Simulation summary

## beta-silicon nitride, carbon substituting for nitrogen complexed with phosphorus substituting for silicon (C_N–P_Si), charge 0, C1 symmetry, local vibrational mode: the highest of 2
PBEsol at r²SCAN's lattice results
remark: may lie within the host's longitudinal optical band
harmonic vibrational frequency: 1152 1/cm

## bare Si(001)-2×1, band of the antisymmetric Si-H stretch of SiH2 bonded to Ge and Si (one mode per cell) at the reacting site after the step Si2H6(g) → Si2H5* + H* (at neighbouring atoms of two dimers in one row (bare Si and bare Ge)), in-plane cell area of 2.4 nm²
r²SCAN+rVV10 results
remark: the product may have lower forms
harmonic frequency: 2210 1/cm
anharmonic frequency (Morse estimate): 2132 1/cm
harmonic frequency of the deuterated isotopologue (D replacing H): 1597 1/cm

## 4H-silicon carbide (P6_3mc, No. 186), antisite carbon on the silicon sublattice complexed with antisite silicon on the carbon sublattice (C_Si–Si_C), 4H polytype, charge 0, Cs symmetry, local vibrational mode: the highest of 4
DFT-r2SCAN results
remark: may lie within the host's longitudinal optical band
harmonic vibrational frequency: 981 1/cm
wavenumber ν̃ in the harmonic approximation (Si-30 replacing Si-28 on the defect's Si site): 979 1/cm

## alpha-aluminum oxide, hydrogen interstitial defect complexed with a hydrogen interstitial defect (H_i–H_i), charge +2, C1 symmetry, local vibrational mode: the 4th highest of 6, a bend or wag of H across its bond to O
DFT-r2SCAN results
harmonic vibrational frequency: 1247 1/cm
harmonic frequency with both H atoms of the defect replaced by D: 923 1/cm
ω_harm (¹⁶O→¹⁸O, one O at 0.99 Å from defect H): 1245 1/cm

## amorphous SiO2 with 4.1 OH per nm², band of the bend of OH bonded to Si (mixed with the Si-O stretch of OH bonded to Si; motion of the slab's own bonds; the 3rd highest in wavenumber of 3 such; one mode per cell) at the reacting site after the step O-H* + SiH3(NiPr2) → O-SiH3* + HNiPr2, 1.5 nm² cell
r²SCAN+rVV10 results
remark: such values missed their lab check in r2SCAN+rVV10; one small patch, and a learned potential made the glass; the product may have lower forms; less sure, as it couples to atoms that were held
harmonic frequency: 877 1/cm

## HfO2 (Pca21), interstitial H, charge -1, C1 symmetry, local vibrational mode: the highest of 3
DFT-r2SCAN results
harmonic vibrational frequency: 1596 1/cm
harmonic wavenumber for a supercell of 96 lattice sites with single-k-point sampling: 1596 1/cm
harmonic vibrational frequency of the deuterated defect (H → D): 1139 1/cm

## HZO (HfZrO4) (Pc, No. 7), silicon substituting for hafnium (Si_Hf), polar orthorhombic phase, Hf and Zr in alternate (001) planes, charge 0, C1 symmetry, local vibrational mode: the highest of 3
RPBE at r²SCAN's lattice results
remark: its lab check passed, but had no case like this; the structure may be metastable in r2SCAN
harmonic vibrational frequency: 968 1/cm

## pristine Ru(0001), band of the symmetric C-H stretch of CH3 bonded to O (one mode per cell) at the reacting site before the step OMe* + H* → MeOH (earlier: MeOH dissociates at a bond to H), in-plane cell area of 1.0 nm²
rev-vdW-DF2 results
remark: such values missed their lab check in r2SCAN+rVV10
harmonic frequency: 2921 1/cm

## monoclinic zirconium dioxide (P2_1/c, No. 14), nitrogen substituting for oxygen complexed with a hydrogen interstitial defect (N_O–H_i), charge 0, at a 3-fold site of O, C1 symmetry, local vibrational mode: the 2nd highest of 2, a bend or wag of H across its bond to N
RPBE at r²SCAN's lattice results
harmonic vibrational frequency: 851 1/cm

## zinc-blende SiGe (F-43m, No. 216), boron interstitial defect (B_i), an ordered alloy, charge -1, Cs symmetry, local vibrational mode: the highest of 5 found about its light atoms
PBEsol at r²SCAN's lattice results
remark: the defect has a further local mode, which wasn't calculated; may depend on the cell's size and k-points
harmonic vibrational frequency: 645 1/cm

## β-gallium(III) oxide (C2/m, No. 12), hydrogen interstitial defect (H_i), charge +1, Cs symmetry, local vibrational mode: the highest of 3, mainly a stretch of O-H
RPBE at r²SCAN's lattice results
remark: rough, as the stretch pulls hard on its neighbours
harmonic vibrational frequency: 1962 1/cm